Calculated properties

At the DSH level, ZrMgBaSe4 in No. 125 ((001) in-plane biaxial strain of +0.8%) shows a calculated direct gap Eg,dir of 4.156 eV. At the evGW@r²SCAN level, InTlRb2Br4 in No. 10 (fixed K2TlInBr4 cell) shows a calculated direct gap Eg,dir of 4.846 eV. At the TASK level, Bi3SbS4Br4 in P1 (+1.2% biaxial strain in the (100) plane) shows a calculated direct gap Eg,dir of 2.553 eV. According to DFT (r2SCAN), zinc titanium nitride in No. 122 (+4.5% (001) biaxial strain, out-of-plane dimension fixed) has a calculated direct gap Eg,dir of 2.813 eV. According to DFT-PBEsol, AlHg2CuSe4 in No. 82 (fixed CuHg2AlS4 cell) has a calculated direct gap Eg,dir of 0.232 eV. At the HSEsol level, Ga3AlP3N in Pmm2 shows a calculated direct gap Eg,dir of 0.702 eV. At the hybrid DFT (HSE06) level, In3AuP2Te2 in No. 115 shows a calculated direct gap Eg,dir of 0.176 eV. At the evGW0@r²SCAN level, Hg3ZnSTe3 in R3m shows a calculated direct gap Eg,dir of 0.420 eV. According to hybrid DFT (HSE06), RbBrF2 in P63/mmc has a calculated direct gap Eg,dir of 4.619 eV. According to hybrid DFT (HSE06), La2Si2O7 in C2/m has a calculated direct gap Eg,dir of 6.370 eV. According to r²SCAN+D3(BJ), Zn3CdGeO6 in No. 160 (fixed CdZn3SnO6 cell) has a calculated direct gap Eg,dir of 0.296 eV. At the DFT (r2SCAN) level, B1 cadmium(II) sulfide ((001) in-plane biaxial strain of +1%) shows a calculated direct gap Eg,dir of 2.212 eV. In the lab, unstrained CdS (wurtzite, P63mc) shows a band gap of 2.45 eV (direct). At the PBE0 level, ordered Cs1.5Rb0.5S in No. 115 (at p = 0.5 GPa) shows a calculated direct gap Eg,dir of 3.610 eV. According to hybrid DFT (HSE06), ScAlCO in P63mc has a calculated direct gap Eg,dir of 3.451 eV. At the PBE0 level, In2NP in P3m1 shows a calculated direct gap Eg,dir of 0.446 eV. According to DFT (LDA), Sc5Al2N7 in R-3m has a calculated direct gap Eg,dir of 1.162 eV. According to AM05, ordered In0.2Al0.8P0.2As0.8 in No. 44 has a calculated direct gap Eg,dir of 1.266 eV. At the r²SCAN+rVV10 level, AlScSi2O7 in No. 5 (fixed LuAlSi2O7 cell) shows a calculated direct gap Eg,dir of 4.941 eV. At the sX-LDA level, HfZrPtSe6 in P3m1 (-0.5% biaxial strain in the (0001) plane) (remark: doubtful: the gap is so narrow that the bands may be crossed or inverted) shows a calculated direct gap Eg,dir of 1.140 eV. At the vdW-DF3-opt2 level, Mg4SnZnO6 in P-3m1 shows a calculated direct gap Eg,dir of 1.195 eV. At the hybrid DFT (HSE06) level, NaLa2C3O9F in P-6m2 shows a calculated direct gap Eg,dir of 6.016 eV. According to hybrid DFT (HSE06), ordered In0.25Al0.75P0.25As0.75 in No. 25 (at p = 8 GPa) has a calculated direct gap Eg,dir of 1.918 eV. According to HSE06+D3(BJ), BiAlSe in No. 11 has a calculated direct gap Eg,dir of 1.119 eV. According to hybrid DFT (HSE06), RbGaGeBr6 in P312 (on the lattice of RbScGeBr6) has a calculated direct gap Eg,dir of 3.191 eV. According to hybrid DFT (HSE06), Ga7PAs5Sb in No. 160 has a calculated direct gap Eg,dir of 0.499 eV. According to hybrid DFT (HSE06), Cs2KCo3Se6 in C2/m (+2.4% biaxial strain in the (100) plane, other dimensions held) has a calculated direct gap Eg,dir of 1.702 eV, a strain energy of 9.962 meV/atom and a mean in-plane stress σ∥ (positive = tensile) of 2.749 GPa. At the r²SCAN0 level, Zr2N2O in I4/mmm (+1.6% biaxial strain in the (001) plane) shows a calculated direct gap Eg,dir of 3.941 eV. According to hybrid DFT (HSE06), ordered Sn0.5Ge0.5Se2 in No. 5 (-2% strain applied along the [100] axis) has a calculated direct gap Eg,dir of 2.439 eV, a strain energy of 0.532 meV/atom and a uniaxial tensile stress (negative in compression) of -0.262 GPa. At the PBEsol+D3(BJ) level, Al2TeSe4 in I4/m (remark: doubtful: the k-points may have missed a band edge, or a crossing of bands) shows a calculated direct gap Eg,dir of 1.794 eV. According to evGW0@r²SCAN, chalcopyrite LISe has a calculated direct gap Eg,dir of 3.129 eV. Experimentally, LiInSe2 (Pna21) has a band gap of 2.86 eV. At the hybrid DFT (HSE06) level, CaCs2Cl2I2 in No. 139 (+3% strain applied along the [100] axis) shows a calculated direct gap Eg,dir of 5.334 eV. At the r²SCAN+SOC level, Ca3Ga2Sb4 in C2/c (remark: doubtful: the gap is so narrow that the bands may be crossed or inverted) shows a calculated direct gap Eg,dir of 0.148 eV.